| crystal | system | theory | remark | P_ion (formal charges) [μC/cm2] |
|---|---|---|---|---|
| SrTiO₃ in the perovskite structure with 1 H_i and 1 Ti-site Y per 8 f.u. | lowest arrangement found, stress-free, space group P1, pseudocubic axes a ≤ b ≤ c | PBEsol | not checked against measurements; the cell is polar, so this may be a frozen ferroelectric's response; omits the quantum motion that keeps real SrTiO3 non-polar; includes local shifts around the defects | 23.3 |
| BaTiO₃ perovskite | (001) film at +3% biaxial strain, space group Amm2, pseudocubic axes a ≤ b | LDA | not checked against measurements; the cell is polar, so this may be a frozen ferroelectric's response | 29.9 |
| 8-formula-unit perovskite SrTiO₃ cell containing 1 La and 1 Li in place of Sr atoms | lowest arrangement found, stress-free, space group Amm2, pseudocubic axes a ≤ b ≤ c | PBEsol | not checked against measurements; the cell is polar, so this may be a frozen ferroelectric's response; omits the quantum motion that keeps real SrTiO3 non-polar; includes local shifts around the defects | 23.8 |
| perovskite cell of 4 SrTiO₃ units with co-substitution of 1 Sr by La and 1 Ti by Al | lowest arrangement found, (001) film at 0% biaxial strain, space group P1, pseudocubic axes a ≤ b | r2SCAN+rVV10 | not checked against measurements; for one orientation of the dopants; the cell is polar, so this may be a frozen ferroelectric's response; omits the quantum motion that keeps real SrTiO3 non-polar; includes local shifts around the defects | 1.4 |
| anatase TiO2 with 1 B for Ti and 1 interstitial H in 8 formula units | lowest arrangement found, stress-free, space group P1, the ideal anatase cell's axes a ≤ b | LDA | not checked against measurements; the cell is polar, so this may be a frozen ferroelectric's response; includes local shifts around the defects | 26.6 |
| perovskite cell of 4 SrTiO₃ units with co-substitution of 1 Ti by Mg and 2 Sr by La | lowest arrangement found, stress-free, space group P1, pseudocubic axes a ≤ b ≤ c | PBEsol | not checked against measurements; the cell is polar, so this may be a frozen ferroelectric's response; omits the quantum motion that keeps real SrTiO3 non-polar; includes local shifts around the defects | 11.5 |
| perovskite-type SrTiO₃ in which hafnium replaces 1 of the titanium atoms in 4 formula units | (001) film at -2% biaxial strain, space group P4, pseudocubic axes a ≤ b | r2SCAN+rVV10 | not checked against measurements; for one orientation of the dopants; the cell is polar, so this may be a frozen ferroelectric's response; omits the quantum motion that keeps real SrTiO3 non-polar; includes local shifts around the defects | 11.2 |
| rutile-type TiO₂–ZrO₂ superlattice with (001) interfaces | 3 and 3 cation planes in turn, stress-free, space group Amm2, the ideal rutile cell's axes a ≤ b | r2SCAN+rVV10 | not checked against measurements; the cell is polar, so this may be a frozen ferroelectric's response; undoped rutile TiO2 comes out much too soft | 7.3 |
| TiO₂ in the rutile structure with Bi on 2 of the Ti sites and 1 O site left vacant in 16 formula units | lowest arrangement found, stress-free, space group Cm, the ideal rutile cell's axes a ≤ b | LDA | not checked against measurements; the rutile cell can't hold a distortion that may lower it; the cell is polar, so this may be a frozen ferroelectric's response; undoped rutile TiO2 comes out much too soft; includes local shifts around the defects | 5.8 |
| perovskite SrTiO3 with 1 Sr for Ti and 1 O vacancy in 8 formula units | lowest arrangement found, stress-free, space group P1, pseudocubic axes a ≤ b ≤ c | r2SCAN+rVV10 | not checked against measurements; the cell is polar, so this may be a frozen ferroelectric's response; omits the quantum motion that keeps real SrTiO3 non-polar; includes local shifts around the defects | 28.1 |
| perovskite CaTiO3 with 1 Y for Ti and 1 Nb for Ti in 8 formula units | lowest arrangement found, stress-free, space group P1, pseudocubic axes a ≤ b ≤ c | PBEsol | not checked against measurements; the cell is polar, so this may be a frozen ferroelectric's response; includes local shifts around the defects | 6.4 |
| perovskite-type SrTiO₃/CaHfO₃ superlattice with (111) interfaces | 3 and 1 cation planes in turn, stress-free, space group R3, pseudocubic axes a ≤ b ≤ c | r2SCAN+rVV10 | not checked against measurements; the cell is polar, so this may be a frozen ferroelectric's response; omits the quantum motion that keeps real SrTiO3 non-polar | 17.4 |
| TiO₂ in the rutile structure with Lu on 2 of the Ti sites and 1 O site left vacant in 12 formula units | lowest arrangement found, stress-free, space group Pm, the ideal rutile cell's axes a ≤ b | r2SCAN+rVV10 | not checked against measurements; the rutile cell can't hold a distortion that may lower it; the cell is polar, so this may be a frozen ferroelectric's response; undoped rutile TiO2 comes out much too soft; includes local shifts around the defects | 8.2 |
| rutile TiO2 with 2 B for Ti and 1 O vacancy in 16 formula units | lowest arrangement found, stress-free, space group P1, the ideal rutile cell's axes a ≤ b | LDA | not checked against measurements; the cell is polar, so this may be a frozen ferroelectric's response; undoped rutile TiO2 comes out much too soft; includes local shifts around the defects | 27.1 |
| perovskite-type SrTiO₃ in which hafnium replaces 5 of the titanium atoms in 8 formula units | one quasi-random cell, stress-free, space group P1, pseudocubic axes a ≤ b ≤ c | PBEsol | not checked against measurements; the cell is polar, so this may be a frozen ferroelectric's response; omits the quantum motion that keeps real SrTiO3 non-polar; includes local shifts around the defects | 8.0 |
| Ruddlesden-Popper Ba3Ti2O7 | stress-free, space group Fmm2, the ideal Ruddlesden-Popper cell's axes a ≤ b | LDA | not checked against measurements; functionals disagree on how polar it is; the cell is polar, so this may be a frozen ferroelectric's response | 6.0 |
| perovskite BaZrO3 with 1 Ca for Ba in 8 formula units | stress-free, space group Pm, pseudocubic axes a ≤ b ≤ c | PBEsol | not checked against measurements; the cell is polar, so this may be a frozen ferroelectric's response; includes local shifts around the defects | 9.8 |
| perovskite CaTiO₃ with 1 Ti substituting for Ca and 1 Ca vacancy per 8 formula units | lowest arrangement found, stress-free, space group Pmm2, pseudocubic axes a ≤ b ≤ c | r2SCAN+rVV10 | not checked against measurements; the cell is polar, so this may be a frozen ferroelectric's response; includes local shifts around the defects | 40.7 |
| SrTiO₃ perovskite | (001) film at +3% biaxial strain, space group Ima2, pseudocubic axes a ≤ b | r2SCAN+rVV10 | not checked against measurements; the cell is polar, so this may be a frozen ferroelectric's response; omits the quantum motion that keeps real SrTiO3 non-polar | 29.9 |
| (In, Mo) co-doped rutile TiO₂ with 2 In and 1 Mo on Ti sites in 8 formula units | lowest arrangement found, stress-free, space group Imm2, the ideal rutile cell's axes a ≤ b | PBEsol | not checked against measurements; the cell is polar, so this may be a frozen ferroelectric's response; undoped rutile TiO2 comes out much too soft; includes local shifts around the defects | 16.8 |
| 8-formula-unit perovskite SrTiO₃ cell containing 1 Zn and 2 Nb in place of Ti atoms | lowest arrangement found, stress-free, space group P1, pseudocubic axes a ≤ b ≤ c | r2SCAN+rVV10 | not checked against measurements; functionals give different space groups; the cell is polar, so this may be a frozen ferroelectric's response; omits the quantum motion that keeps real SrTiO3 non-polar; includes local shifts around the defects | 6.8 |